According to r2SCAN, Cu₄SnPb₇ (space group P-43m) has a crystallographic density D_x of 10.19 g/cm³, an average nearest-neighbor distance ⟨d_NN⟩ of 2.859 Å, a lattice parameter a of 6.674 Å, a mean interatomic distance between tin and its 4 nearest neighbouring atoms of 2.796 Å and a mean interatomic distance between lead and its 4 nearest neighbouring atoms of 2.904 Å.